Formula	Case	Method	¹⁷O isotropic hyperfine coupling constant [MHz]	¹⁷O dipolar hyperfine coupling T (A∥ = a$_{iso}$ + 2T) [MHz]	¹⁷O quadrupolar coupling constant C$_{Q}$ [MHz]	Quadrupole asymmetry parameter	net spin within the atom's Voronoi cell [electrons]	PAW-sphere s spin population of the atom [electrons]
sinoite (Si$_{2}$N$_{2}$O)	complex formed by a carbon-for-nitrogen substitution and a carbon-for-nitrogen substitution ($\mathrm{C_{N}}$–$\mathrm{C_{N}}$), charge -1, spin 1/2, about C1 symmetry, nucleus: O with 2 Si at 1.61 to 1.63 Å, 2.79 Å from the atom with the most spin	HSE06	-12.8	-2.06	-5.24	0.12	0.012	0.002